Calculated properties

Calculations on the reaction O-H* + Si2Cl6 → O-SiCl3* + SiHCl3 on methylated amorphous SiO2 with 2.8 × 10¹⁴ Si-CH3/cm² and 1.4 × 10¹⁴ OH/cm² (SiOCH model) (1.45 nm² slab cell, gas phase at 10 Pa) with transition-state theory on rev-vdW-DF2//r2SCAN+rVV10 (remark: this method missed its lab check on sticking probabilities; one patch of a glass that a learned potential made; the slab may have a lower form; with estimated vibrations) yield a log10 of the net rate per site in s⁻¹, ignoring competing reactions (150 °C) of -14.7, a log10 of the net rate per site in s⁻¹, ignoring competing reactions (250 °C) of -12.3, a log10 of the net rate per site in s⁻¹, ignoring competing reactions (350 °C) of -10.6 and a log10 of the net rate per site in s⁻¹, ignoring competing reactions (450 °C) of -9.4.